Computed values

formula; system; method; remark; core-level Cd 3d binding-energy shift (relative to Cd on In's site at charge -1) [eV]
zinc blende InP; Cd_In–Se_P pair, charge 0, atom: Cd with 3 P at 2.52 Å and 1 Se at 2.77 Å, part of the defect; HSE06 ΔSCF on r²SCAN geometries; "such values missed their lab check, which had only other elements; one k-point can split like atoms by about 0.3 eV"; 0.52